Formula, System, Functional, Remark, "Energy relative to the average O site, charge +1 [eV]"
a-InGaZnO4:H_i, mean over O sites bonded to 2 In + 1 Ga, r2SCAN, a learned potential made the glass; not checked against measurements, -0.16